DFT results

[r²SCAN] olivine-type Mg2Se4Si, self-trapped hole (STH): level position above the VBM = 0.55 eV, distortion energy E_dist = 0.55 eV
[r²SCAN] N2OZr2 (P1), self-trapped hole (STH): level position above the VBM = 0.64 eV, distortion energy E_dist = 0.64 eV